{"formula": "elementary step IrCl3* + Zn* → IrCl2* + ZnCl* on Ir(111)", "xc": "rev-vdW-DF2", "remark": "this method puts whole depositions too far uphill; a bond is so stretched that an adsorbate may be little more than its pieces", "reaction energy with each species adsorbed separately [eV]": -0.48}
{"formula": "β-Si3N4(0001) with 6.0 F and 6.0 NH per nm², after replacing 0.7 N per nm² by 3 F each", "case": "1.50 nm² cell", "xc": "HSE06//r2SCAN+rVV10", "remark": "a rebuilt layer, which a real surface needn't reach", "shift of the vacuum level from the unmodified surface, relative to the potential deep in the slab [eV]": 0.22}